O interstitial in amorphous In-Ga-Zn-O (In:Ga:Zn = 2:1:3), mean over sites by DD-PBE0 (remark: a learned potential made the glass; not checked against measurements; it may sooner change its charge at some sites; a lower hop is often missed; the sites that gave a value needn't be typical) -> lowest single-hop barrier (charge -2, the spare oxide ion moves on) 0.99 eV
Hf1 O4 Zr1 [Pc], complex of a N dopant on an O site and a Ga dopant on a Hf site (N_O–Ga_Hf), polar orthorhombic phase, Hf and Zr in alternate (001) planes, charge -1, spin 1/2, on the O site with 2 Hf and 1 Zr at a mean 2.11 Å, about C1 symmetry, nucleus: Ga with 1 N at 1.95 Å and 5 O at 2.00 to 2.15 Å, part of the defect, 1.95 Å from the atom with the most spin by PBEsol on HSE06 geometries (remark: this charge is never the stable one; the isotropic part lacks core polarization) -> A_iso(⁶⁹Ga) -166 MHz, axial hyperfine coupling constant b of ⁶⁹Ga (with A∥ = a + 2b) 2.44 MHz
a single Bi adatom at an A step (with a square microfacet) of Pd(111) by transition-state theory on PBEsol (remark: the same calculation in r2SCAN+rVV10 missed its lab check on barriers) -> edge-diffusion jump rate per path along the base of the step at 25 °C 180000 s⁻¹, edge-diffusion jump rate per path along the base of the step at 100 °C 4.7e+06 s⁻¹, edge-diffusion jump rate per path along the base of the step at 250 °C 1.9e+08 s⁻¹, edge-diffusion jump rate per path along the base of the step at 400 °C 1.5e+09 s⁻¹
S3 Se1 Zn4 [P-43m], Cl dopant on a S site (Cl_S), an ordered alloy by DD-RSH-CAM (remark: this method missed its lab check) -> most positive thermodynamically stable charge state 1 e, lowest stable net charge -1 e
ZrF3 adsorbed on Al-terminated D023-ZrAl3(110) by detailed balance with unit sticking on rev-vdW-DF2 (remark: this method missed its lab check on binding energies) -> log10 k_des (s⁻¹) at 200 °C -10.1, log10 k_des (s⁻¹) at 300 °C -5.3, log10 k_des (s⁻¹) at 400 °C -1.9
Ga-Zn-O in the amorphous phase (Ga:Zn at. ratio 5:1), O atom (bonded to 3 Ga at 1.84 to 2.02 Å), defect-free, quenched sample 5 by HSE06 on r²SCAN geometries (remark: such values missed their lab check; a learned potential made the glass) -> ¹⁷O quadrupolar coupling constant C_Q 4.50 MHz
oxygen interstitial close to the amorphous Al2O3/amorphous In3GaZn2O8 interface, 2.6 Å into the amorphous In3GaZn2O8 from interface 2, bonded to 1 O + 1 Zn at charge +1, bonded to 1 Ga + 1 In + 1 Zn at charge -2 by TASK (remark: one site in one model; shallow levels aren't counted; its depth differs with its charge) -> lowest-formation-energy charge state with the Fermi level at the valence band edge of amorphous In3GaZn2O8 0.00 e, most stable charge state when EF lies at the CBM of a-In3GaZn2O8 -2 e
(101)-oriented alpha-cristobalite SiO2 with 4.9 Q3 Si-OH surface sites per nm², band of the Hf-O stretch of OH bonded to Hf (the higher in wavenumber of 2 such; one mode per cell) at the reacting site before the step Hf-O-H* + SiMe3(NMe2) → Hf-O-SiMe3* + HNMe2 (earlier: HfCl4 binds at O-H and loses Cl as HCl, then H2O replaces the grafted group's Cl with OH, releasing HCl (three times)), 1.6 nm² cell by rev-vdW-DF2 (remark: such values missed their lab check in r2SCAN+rVV10; less sure, as it couples to atoms that were held) -> harm. freq. 681 cm⁻¹